Rh2TiTe4 (C2/m) was studied in r²SCAN, where its atomic volume equals 24 Å³ per atom.
Within r²SCAN, Mo5Ge3 (I4/mcm) is found to have an atomic volume of 15 Å³ per atom.
Within r²SCAN+D4, HfNI (Pmmn) is found to have an atomic volume of 24 Å³ per atom.
tetragonal Ta$_{2}$NbBi (P4/mmm) was studied in r²SCAN+rVV10, where its atomic volume equals 22 Å³ per atom.
tetragonal Cs$_{2}$CaCl$_{4}$ (I4/mmm) was studied in r²SCAN+rVV10, where its atomic volume equals 35 Å³ per atom.
Within r²SCAN, Au3P2 (P6/mmm) is found to have an atomic volume of 27 Å³ per atom.
CaCuN (P4/mmm) was studied in r²SCAN, where its atomic volume equals 15 Å³ per atom.
Ba4Sr2Al9 (R-3m) was studied in r²SCAN, where its atomic volume equals 29 Å³ per atom.
trigonal Pt$_{3}$AgB (P3m1) was studied in PBE, where its atomic volume equals 14 Å³ per atom.
orthorhombic ZrRhP (Pnma) was studied in r²SCAN, where its atomic volume equals 15 Å³ per atom.
Within r²SCAN, monoclinic MoIrCu (P2/m) is found to have an atomic volume of 14 Å³ per atom.
Within r²SCAN, rhombohedral SnSi$_{4}$O(AsO$_{4}$)$_{6}$ (R$\bar{3}$c) is found to have an atomic volume of 14 Å³ per atom.
rhombohedral ErAuH (R$\bar{3}$m) was studied in r²SCAN, where its atomic volume equals 17 Å³ per atom.
rhombohedral In$_{3}$Te$_{2}$Se$_{2}$ (R$\bar{3}$m) was studied in optB86b-vdW, where its atomic volume equals 28 Å³ per atom.
Within r²SCAN, glaserite-type Rb$_{3}$YV$_{2}$O$_{8}$ is found to have an atomic volume of 17 Å³ per atom.
orthorhombic YBi$_{3}$O$_{4}$Cl$_{4}$ (Pmm2) was studied in r²SCAN+D4, where its atomic volume equals 18 Å³ per atom.